At the r2SCAN level, N occupying the oxygen site in underdense a-InGaZnO4 (ρ = 4.75 g cm⁻³) (charge +1, as N bonded to an O, with O bonded to Ga at 1.96 Å, In at 2.08 Å, and N bonded to Zn at 1.93 Å, Zn at 2.05 Å, In at 2.15 Å) (remark: a learned potential made the glass) shows a O-N bond length of 1.502 Å, a highest harmonic wavenumber of the defect's atoms, with the host held of 819 cm-1, a Bader charge of that O of -0.90 e and a Bader charge of that N of -0.84 e.